DFT results

La4CuZn (P4/mmm), (110) surface, 10.5 Å film by hybrid DFT (HSE06) => computed band gap 0.00 eV
Al7Co2Fe2 (No. 12), (100) surface, 8.9 Å thick film by DFT (PBEsol) => surface energy γ 2.46 J m⁻²